DFT results

In experiments on Bi2Te3 (R-3m), the band gap is 0.14 eV (298 K, indirect). When Bi2Te3 (R-3c) is calculated with AK13, the theoretical band gap is 0.95 eV.

When MoCu₅ (Cmmm, orthorhombic) (in the unit cell of MoIr₅) is calculated with BEEF-vdW, the density of states within about 0.2 eV of the Fermi level is 1.139 states/eV per atom.

When BiAsTe (Pnma, orthorhombic) is calculated with DFT-r2SCAN, the density is 7.199 g/cm³, the mean distance to the nearest neighbour is 2.784 Å, the lattice constant a is 8.542 Å, the lattice constant b is 4.066 Å, the lattice constant c is 10.93 Å and the mean distance from the Te site to its 2 nearest neighbours is 2.983 Å.

We ran PET-MAD-S 1.6 (machine-learned potential) on CdBeTiSe₄ (I-4, tetragonal) and found that its volume is 25.4 Å³ per atom.

When Rb₃RhH₆ (Fm-3m, cubic) (under 1.5 GPa) is calculated with DFT-r2SCAN, the volume is 15.6 Å³ per atom.

We ran DFT-PBEsol on ordered Sc₃Ga₀.₅Al₀.₅ (P-6m2, hexagonal) and found that its energy of formation is -0.31 eV per atom.

We ran r2SCAN+D3(BJ)-ATM on C₂ZnN₂Se₂ (P2₁/c, monoclinic) and found that its hole mass (harmonic mean over directions) is 1.724 m_e.

When ordered Ba₀.₅Sr₀.₅IrRh₂In₄ (P2/m, monoclinic) is calculated with HISS+SOC, the density of states within about 0.4 eV of the Fermi level is 0.385 states/eV per atom.